Computed values

| Crystal | Symmetry | Theory | Result |
|---|---|---|---|
| AgRhTe2 | R-3m | PBEsol | incompressibility 68 GPa |
| Ga2Hg2Sr | #139 | r2SCAN | crystal density 8.679 g cm⁻³; mean nearest-neighbour distance 2.887 Å; unit-cell edge length a 4.481 Å; unit-cell parameter c 11.97 Å; average distance from the Ga site to its 4 nearest neighbors 2.742 Å |